{"compound": "(11-20)-oriented NiGe surface", "space_group": "R-3m", "system": "8.4 Å thick layer", "method": "DFT-LDA", "E_surf [J/m^2]": 1.0}